When tetragonal MgMn<sub>2</sub>Au<sub>4</sub>Al (P4/mmm, No. 123) is calculated with DFT (r2SCAN), the largest spin moment within a sphere is 4.19 μB.

We ran r2SCAN+rVV10 on triclinic C<sub>14</sub>H<sub>16</sub>O<sub>4</sub>S (P-1, No. 2) and found that its energy of formation is -0.26 eV per atom.